* amorphous SiO2 surface with an OH density of 4.1 nm⁻², reaction OH* + CF3COOH → O2CCF3* + H2O (surface group's replacement), 1.45 nm² cell: transition-state theory on rev-vdW-DF2//r2SCAN+rVV10 (remark: not checked against measurements; one patch of a glass that a learned potential made) log10 r (r in s⁻¹ per free site), from the gas phase at 1 Torr and 100 °C -3.6, log10 r (r in s⁻¹ per free site), from the gas phase at 1 Torr and 200 °C -3.1, log10 r (r in s⁻¹ per free site), from the gas phase at 1 Torr and 300 °C -2.7, log10 r (r in s⁻¹ per free site), from the gas phase at 1 Torr and 400 °C -2.4, log₁₀ of the first-order rate constant for reaction from the adsorbed state, in s⁻¹, at 100 °C -2.9, log₁₀ of the first-order rate constant for reaction from the adsorbed state, in s⁻¹, at 200 °C 0.1
* clean Si(001)-2×1, with one Ge atom just under the site, reaction Si2H6(g) → Si2H5* + H* (dissociative adsorption) at the two atoms of one dimer (bare Si and bare Si), 2.36 nm² cell: transition-state theory on r2SCAN+rVV10 (remark: this method missed its lab check on barriers) log10 r (r in s⁻¹ per free site), from the gas phase at 1 Torr and 400 °C 4.2, log10 r (r in s⁻¹ per free site), from the gas phase at 1 Torr and 600 °C 3.5, log10 r (r in s⁻¹ per free site), from the gas phase at 1 Torr and 800 °C 3.1, log10 r (r in s⁻¹ per free site), from the gas phase at 1 Torr and 1000 °C 2.9, log₁₀ of the first-order rate constant for reaction from the adsorbed state, in s⁻¹, at 400 °C 10.5, log₁₀ of the first-order rate constant for reaction from the adsorbed state, in s⁻¹, at 600 °C 10.7
* Si(100)-(2×1) passivated with one H per dimer atom (two per dimer), etch step (*Si)SiF3 + HCl(g) → *SiH + SiClF3(g) (HCl breaking the last Si-Si back bond; once the site has reacted with 2 HF), 1.18 nm² cell: transition-state theory on HSE06-D3(BJ)//r2SCAN+rVV10 (remark: r2SCAN+rVV10 missed its lab check on barriers; a lower path may exist; other bonds change too) log10 r (r in s⁻¹ per free site) from the gas phase at 1 Torr, 25 °C -25.6, log10 r (r in s⁻¹ per free site) from the gas phase at 1 Torr, 250 °C -13.6, log10 r (r in s⁻¹ per free site) from the gas phase at 1 Torr, 600 °C -7.0, log10 of the first-order rate constant in s⁻¹ for reaction of the adsorbed reactant at 25 °C -19.6, log10 of the first-order rate constant in s⁻¹ for reaction of the adsorbed reactant at 250 °C -6.4
* 4H-SiC(000-1), with one F on each top C atom, etch step F2(g) → F (near the surface, with no covalent bond to it) + F (on its neighbour Si), with the surface's C-Si parted (the first reaction of F2 near the C-Si back bond of (*Si)3CF), 0.98 nm² cell: transition-state theory on r2SCAN+rVV10 (remark: this method missed its lab check on barriers; another bond may react more easily; on the hexagonally stacked one of this polytype's two terraces) log10 r (r in s⁻¹ per free site) from the gas phase at 1 Torr, 25 °C -12.5, log10 r (r in s⁻¹ per free site) from the gas phase at 1 Torr, 250 °C -6.1, log10 r (r in s⁻¹ per free site) from the gas phase at 1 Torr, 600 °C -2.5, log10 of the first-order rate constant in s⁻¹ for reaction of the adsorbed reactant at 25 °C -5.3